DFT results

* YKCs₂H₆ (space group Fm3̄m): r2SCAN+U, at the ground state's structure estimated energy of the trivalent cerium 5d state below the bottom of the conduction band 0.88 eV
* Be₂La₂O₅ (space group C2/c): PBEsol, at the ground state's structure estimated energy of the trivalent cerium 5d state below the bottom of the conduction band 0.35 eV